Calculations on a neutral Te-on-Se antisite in K3NbSe2Te2 in Fmm2 (32-atom cell) with DFT-r2SCAN yield a mean radial displacement of the defect's first coordination shell (positive outward) of 0.066 Å and a max. displacement of host atoms of 0.270 Å. With DFT-r2SCAN, we obtain for a neutral Rh-on-Cu antisite in Ti2MnRh2CuGa2 in P-4m2, no. 115 (32-atom cell) a mean radial displacement of the defect's first coordination shell (positive outward) of 0.005 Å and a max. displacement of host atoms of 0.030 Å. With DFT-HSE06, we obtain for a neutral Te vacancy (site 1 of 3) in Pb8Se3Te5 in Pmm2 (32-atom cell) a mean radial displacement of the defect's first coordination shell (positive outward) of -0.127 Å and a max. displacement of host atoms of 0.396 Å. Calculations on a neutral Fe-on-Ru antisite (site 3 of 3) in Sc6Ru5Fe in Immm, no. 71 (24-atom cell) with DFT-PBEsol yield a mean radial displacement of the defect's first coordination shell (positive outward) of 0.019 Å and a max. displacement of host atoms of 0.043 Å. Calculations on a neutral Pt-on-Cu antisite (site 1 of 3) in Pt3Cu5 in R-3m, no. 166 (32-atom cell) with DFT-r2SCAN yield a mean radial displacement of the defect's first coordination shell (positive outward) of 0.028 Å and a max. displacement of host atoms of 0.058 Å. Calculations on the neutral Te vacancy (site 2 of 4) in NbW3Se4Te4 in Pm, no. 6 (24-atom cell) with r2SCAN+rVV10 yield a mean radial displacement of the defect's first coordination shell (positive outward) of -0.110 Å and a max. displacement of host atoms of 0.161 Å. With DFT-r2SCAN, we obtain for a neutral Bi vacancy (site 1 of 2) in KBi2SbO6 in R3 (40-atom cell) a mean radial displacement of the defect's first coordination shell (positive outward) of 0.332 Å and a max. displacement of host atoms of 0.964 Å. Calculations on a neutral Ti-on-K antisite (site 1 of 2) in K3TiTa2O9 in P-3m1, no. 164 (30-atom cell) with DFT-r2SCAN yield a mean radial displacement of the defect's first coordination shell (positive outward) of -0.070 Å and a max. displacement of host atoms of 0.798 Å. With DFT-HSE06, we obtain for a neutral Zn-on-Cd antisite (site 3 of 4) in MgCd4Zn3S8 in Cm (32-atom cell) a mean radial displacement of the defect's first coordination shell (positive outward) of -0.142 Å and a max. displacement of host atoms of 0.171 Å. Calculations on the neutral As vacancy in Cs3As in P63cm, no. 185 (24-atom cell) with DFT-r2SCAN yield a mean radial displacement of the defect's first coordination shell (positive outward) of 0.130 Å and a max. displacement of host atoms of 0.357 Å. Calculations on the neutral Bi vacancy (site 2 of 5) in Bi5SbSe2Te7 in P1, no. 1 (30-atom cell) with r2SCAN+D3(BJ) yield a mean radial displacement of the defect's first coordination shell (positive outward) of 0.028 Å and a max. displacement of host atoms of 0.610 Å. With DFT-r2SCAN, we obtain for a neutral Rh-on-Sb antisite (site 2 of 3) in Sr2Rh3AgSb4 in P-4m2, no. 115 (30-atom cell) a mean radial displacement of the defect's first coordination shell (positive outward) of -0.040 Å and a max. displacement of host atoms of 0.113 Å. With DFT-r2SCAN, we obtain for a neutral Ca-on-Cu antisite in SrCaCu2P2 in P-3m1, no. 164 (24-atom cell) a mean radial displacement of the defect's first coordination shell (positive outward) of 0.120 Å and a max. displacement of host atoms of 0.307 Å. Calculations on the neutral S vacancy (site 1 of 2) in Hf3S4Se2 in P31m, no. 157 (27-atom cell) with r2SCAN+D3(BJ) yield a mean radial displacement of the defect's first coordination shell (positive outward) of 0.329 Å and a max. displacement of host atoms of 0.334 Å. Calculations on a neutral Pt-on-Au antisite in RhPt6Au in P4/mmm, no. 123 (32-atom cell) with DFT-r2SCAN yield a mean radial displacement of the defect's first coordination shell (positive outward) of -0.018 Å and a max. displacement of host atoms of 0.030 Å. With DFT-r2SCAN, we obtain for a neutral vanadium-on-Si antisite in Zr2VSi2 in P4/mbm, no. 127 (30-atom cell) a mean radial displacement of the defect's first coordination shell (positive outward) of -0.004 Å and a max. displacement of host atoms of 0.048 Å. Calculations on the neutral Al vacancy (6-fold site) in NiAl2O4 in Imma, no. 74 (28-atom cell) with DFT-r2SCAN yield a mean radial displacement of the defect's first coordination shell (positive outward) of 0.177 Å and a max. displacement of host atoms of 0.316 Å. Calculations on the neutral Ga vacancy (site 1 of 3) in Y2MnPt3Ga4 in P-4m2, no. 115 (30-atom cell) with DFT-PBEsol yield a mean radial displacement of the defect's first coordination shell (positive outward) of -0.070 Å and a max. displacement of host atoms of 0.117 Å. Calculations on a neutral Se-on-S antisite (site 8 of 8) in Hf5S8Se2 in P3m1, no. 156 (45-atom cell) with r2SCAN+D3(BJ) yield a mean radial displacement of the defect's first coordination shell (positive outward) of 0.041 Å and a max. displacement of host atoms of 0.048 Å. Calculations on a neutral Cu vacancy in Sc2IrCu in Fm-3m (32-atom cell) with DFT-r2SCAN yield a mean radial displacement of the defect's first coordination shell (positive outward) of -0.049 Å and a max. displacement of host atoms of 0.049 Å. With DFT-r2SCAN, we obtain for a neutral W-on-Ti antisite in TiWB2 in Amm2, no. 38 (28-atom cell) a mean radial displacement of the defect's first coordination shell (positive outward) of 0.007 Å and a max. displacement of host atoms of 0.014 Å. Calculations on the neutral Ag vacancy (site 2 of 3) in Pt2Ag3 in P2/m, no. 10 (30-atom cell) with DFT-r2SCAN yield a mean radial displacement of the defect's first coordination shell (positive outward) of -0.052 Å and a max. displacement of host atoms of 0.220 Å. With DFT-r2SCAN, we obtain for a neutral Zr-on-In antisite in Zr4InSiC2 in P-6m2, no. 187 (32-atom cell) a mean radial displacement of the defect's first coordination shell (positive outward) of 0.004 Å and a max. displacement of host atoms of 0.056 Å. Calculations on a neutral Mg vacancy in Mg2IrSi2 in P4/mbm (40-atom cell) with DFT-r2SCAN yield a mean radial displacement of the defect's first coordination shell (positive outward) of -0.036 Å and a max. displacement of host atoms of 0.198 Å. With DFT-r2SCAN, we obtain for the neutral vanadium vacancy in VMn2Al5 in I4/mmm, no. 139 (32-atom cell) (remark: doubtful) a mean radial displacement of the defect's first coordination shell (positive outward) of -0.001 Å and a max. displacement of host atoms of 0.027 Å. With DFT-HSE06, we obtain for a neutral O vacancy (3-fold site) in VNbO4 in C2/c (24-atom cell) a mean radial displacement of the defect's first coordination shell (positive outward) of -0.051 Å and a max. displacement of host atoms of 0.616 Å. Calculations on the neutral Ti vacancy in TiW6 in R-3m, no. 166 (28-atom cell) with DFT-r2SCAN yield a mean radial displacement of the defect's first coordination shell (positive outward) of -0.045 Å and a max. displacement of host atoms of 0.059 Å. Calculations on a neutral Sb vacancy (next to 1 Ga and 3 In) in In3GaSb4 in Pmm2 (32-atom cell) with DFT-r2SCAN yield a mean radial displacement of the defect's first coordination shell (positive outward) of -0.301 Å and a max. displacement of host atoms of 0.673 Å. Calculations on a neutral Pb-on-Sn antisite in MgPbSnS3 in P3m1, no. 156 (24-atom cell) with DFT-HSE06 yield a mean radial displacement of the defect's first coordination shell (positive outward) of 0.035 Å and a max. displacement of host atoms of 0.035 Å. With DFT-r2SCAN, we obtain for a neutral Au-on-Pd antisite (site 5 of 5) in ZrPd14Au in P4/mmm, no. 123 (32-atom cell) a mean radial displacement of the defect's first coordination shell (positive outward) of 0.017 Å and a max. displacement of host atoms of 0.062 Å. Calculations on the neutral Ge vacancy (site 2 of 3) in Ca2Ir3AuGe4 in P-4m2, no. 115 (40-atom cell) with DFT-r2SCAN yield a mean radial displacement of the defect's first coordination shell (positive outward) of 0.010 Å and a max. displacement of host atoms of 0.088 Å. Calculations on the neutral La vacancy (site 1 of 2) in La2YLuO6 in R3, no. 146 (30-atom cell) with DFT-r2SCAN yield a mean radial displacement of the defect's first coordination shell (positive outward) of 0.423 Å and a max. displacement of host atoms of 0.598 Å.